Pt8Si3B (Cm), element: B; a learned potential, harmonic, on a structure that the potential relaxed and DFT didn't; frequency of the softest zone-centre optic mode with a machine-learning interatomic potential (negative when imaginary): 39 1/cm; maximum phonon frequency at Γ from a machine-learned interatomic potential (no NAC): 569 1/cm; minimum phonon frequency over cell-doubling q-points with a machine-learned interatomic potential (negative values denote imaginary frequencies): 18 1/cm; frequency of the most unstable phonon mode with a machine-learned interatomic potential (negative, or 0 if all modes are stable): 0 1/cm; MLIP maximum phonon frequency: 569 1/cm; ⟨ωph⟩ (ML potential): 209 1/cm